GeSe2 in non-crystalline form, one CO molecule, in the limiting constriction of one cell, whose centre lies 2.44 Å from the nearest atom of the undistorted network, shortest contact 2.56 Å for C···Se
functional: PBE0-D3(BJ) on r²SCAN+rVV10 geometries
remark: not checked against measurements; a learned potential made the glass; a lower path may be missing; counted from a lower form of the glass
migration barrier from the lowest-energy site to the highest saddle point on the most favorable path through the glass: 1.11 eV

La2Si2O7 in non-crystalline form, one H2O molecule, at one cell's bottleneck, in a ring of 2 La, 4 Si and 6 O atoms, centred 1.7 Å from the nearest atom of the undisturbed glass, closest contact H to O 1.52 Å
functional: r²SCAN on r²SCAN+rVV10 geometries
remark: not checked against measurements; a learned potential made the glass; for the intact gas, which may also react with the glass; a lower path may be missing; the energy may include a settling of the glass; a lower site may be missing
migration barrier from the lowest-energy site to the highest saddle point on the most favorable path through the glass: 1.84 eV

amorphous Nb2O5, one N2 molecule, at one cell's bottleneck, in a ring of 7 Nb and 7 O atoms, centred 2 Å from the nearest atom of the undisturbed glass, closest contact N to O 2.38 Å
functional: r²SCAN+rVV10
remark: not checked against measurements; a learned potential made the glass; bonds of the glass change; a lower path may be missing; the energy may include a settling of the glass
migration barrier from the lowest-energy site to the highest saddle point on the most favorable path through the glass: 2.74 eV